First-principles data

Hg2Zn3Se2S2Te in Pm, #6 by revPBE0 (remark: doubtful: it includes the strain energy of another functional's geometry) => ΔH_mix relative to Hg2Zn3Se4Te (R3m) and Hg2Zn3S4Te (R3m) 4.155 meV/atom